With r2SCAN, we obtain for an O atom (bonded to 1 In, 2 Ga and 2 Zn; 3.25 Å from the defect) at interstitial H (charge +1; as a hydroxyl; nearest metals Zn at 2.3 Å, In at 2.5 Å, Zn at 2.6 Å, Ga at 2.6 Å and Zn at 2.8 Å) in non-crystalline InGaZnO4 (remark: such values missed their lab check; a learned potential made the glass) a ¹⁷O quadrupole coupling constant (C_Q) of 2.29 MHz and a η_Q of 0.23.

Calculations on Si-site Ru (Ru_Si) in TaSi2 (P6222) (rich limits set by the pure elements or spontaneous vacancies, ignoring other compounds) with PBEsol on r2SCAN geometries (remark: not checked against measurements) yield a Ru impurity formation energy in the Ta-rich limit, referenced to bulk Ru of 0.77 eV and a Ru impurity formation energy in the Si-rich limit, referenced to bulk Ru of 1.64 eV.